Computed values

compound, system, functional, remark, result
"hydroxylated (101) surface of α-cristobalite SiO2, 4.9 OH nm⁻², all single silanols", "reaction O-InMe2* + O3 → O-InMe(OOOMe)* (oxidant's insertion; following O-H* + InMe3 → O-InMe2* + CH4; the grafted In is bonded to one O and one OH of the surface), 1.63 nm² cell", RPBE//r2SCAN+rVV10, not checked against measurements; one determinant describes ozone poorly; the surface has already gained unpaired spins, E_a (relative to the adsorbed state) 0.10 eV
"Si(100)-(2×1), with one F on each dimer atom", "etch step (*Si)SnF3 + HF(g) → *SiH + SnF4(g) (HF breaking the last Sn-Si back bond; once the site has reacted with 2 F2; Sn in place of the reacting Si atom), 1.18 nm² cell", rev-vdW-DF2//r2SCAN+rVV10, r2SCAN+rVV10 missed its lab check on barriers, forward barrier from the adsorbed state 1.83 eV; barrier height relative to the separated reactants 1.46 eV